Calculated properties

a single interstitial Co atom in a-Si3N4 (charge 0, mean over cells' lowest sites) was studied in HSE06 on r²SCAN geometries (remark: not checked against measurements; a learned potential made the glass; the guest binds to a flaw of the glass in some cells), where its incorporation energy relative to an isolated Co atom equals -2.47 eV.
One triplet O2 molecule in BPSG with an atomic ratio B:P:Si = 3:2:14 (modeled as Si28B6P4O75) (at one cell's lowest site, centred 2.84 Å from the nearest atom of the undisturbed glass, closest contact O to O 2.89 Å) was studied in rev-vdW-DF2 on r²SCAN+rVV10 geometries (remark: not checked against measurements; the glass is a bond-switching model; the search can miss sites where the gas takes an electron or reacts), where its solution energy (relative to the free gas, negative if bound) equals -0.23 eV.
a single interstitial Sn atom in a-W2C (relaxed from the largest voids, mean over sites) was studied in RPBE on r²SCAN geometries (remark: not checked against measurements; a learned potential made the glass), where its solution energy referenced to bulk Sn equals 2.39 eV.
A substitutional Co impurity at the C site in Ta2C [No. 164] (rich limits set by the pure elements or spontaneous vacancies, ignoring other compounds) was studied in optB86b-vdW on r²SCAN geometries (remark: not checked against measurements), where its Co impurity formation energy in the Ta-rich limit, referenced to bulk Co equals 3.62 eV and its Co impurity formation energy in the C-rich limit, referenced to bulk Co equals 5.61 eV.
a single interstitial Mg atom in a-Si2N2O (charge 0, mean over cells' lowest sites) was studied in r2SCAN meta-GGA (remark: not checked against measurements; a learned potential made the glass; the guest binds to a flaw of the glass in some cells; the glass settled further in some cells), where its solution energy referenced to bulk Mg equals -0.98 eV and its incorporation energy relative to an isolated Mg atom equals -2.69 eV.
an extra Ru atom in hydrogenated amorphous silicon carbonitride (SiCN:H) with 21% H (charge +2, Fermi level at mid-gap, mean over cells' lowest sites) was studied in r2SCAN meta-GGA (remark: not checked against measurements; the glass is a bond-switching model; charge or spin leaves the guest in some cells; the guest binds to a flaw of the glass in some cells; the glass settled further in some cells), where its solution energy referenced to bulk Ru equals 3.13 eV and its incorporation energy relative to an isolated Ru atom equals -3.14 eV.
One HF molecule in amorphous SiBCN with 8 at.% H (Si28B24N54C8H10 model) (at one cell's lowest site, centred 2.51 Å from the nearest atom of the undisturbed glass, closest contact H to N 1.53 Å) was studied in PBE0-D3(BJ) on r²SCAN+rVV10 geometries (remark: not checked against measurements; the glass is a bond-switching model; for the intact gas, which may also react with the glass), where its solution energy (relative to the free gas, negative if bound) equals -0.82 eV.
One HCl molecule in non-crystalline SiCN hydrogenated to 21 at.% H (cell formula Si46N32C26H28) (at one cell's lowest site, centred 2.45 Å from the nearest atom of the undisturbed glass, closest contact H to N 1.73 Å) was studied in PBE0-D3(BJ) on r²SCAN+rVV10 geometries (remark: not checked against measurements; the glass is a bond-switching model; bonds of the glass change; for the intact gas, which may also react with the glass; counted from a lower form of the glass), where its solution energy (relative to the free gas, negative if bound) equals -0.59 eV.
Within rev-vdW-DF2 on r²SCAN+rVV10 geometries, one Ne atom in TiO2 in the amorphous state (at one cell's lowest site, centred 2.43 Å from the nearest atom of the undisturbed glass, closest contact Ne to O 2.56 Å) (remark: not checked against measurements; a learned potential made the glass) is found to have a solution energy (relative to the free gas, negative if bound) of 0.31 eV.
Within rev-vdW-DF2 on r²SCAN+rVV10 geometries, one H2O molecule in Al2O3 in the amorphous state (at one cell's lowest site, centred 2 Å from the nearest atom of the undisturbed glass, closest contact H to O 1.42 Å) (remark: not checked against measurements; a learned potential made the glass; for the intact gas, which may also react with the glass) is found to have a solution energy (relative to the free gas, negative if bound) of -0.65 eV.
an extra Co atom in organosilicate glass (SiCOH) with one methyl group to each Si (charge +1, Fermi level at mid-gap, mean over cells' lowest sites) was studied in r²SCAN+rVV10 on r²SCAN geometries (remark: not checked against measurements; the glass is a bond-switching model), where its solution energy referenced to bulk Co equals 2.82 eV and its incorporation energy relative to an isolated Co atom equals -2.07 eV.
an extra K atom in hydrogenated amorphous silicon carbonitride (SiCN:H) with 39% H (charge +1, Fermi level at mid-gap, mean over cells' lowest sites) was studied in HSE06 on r²SCAN geometries (remark: not checked against measurements; the glass is a bond-switching model; the glass settled further in some cells), where its incorporation energy relative to an isolated K atom equals -1.54 eV.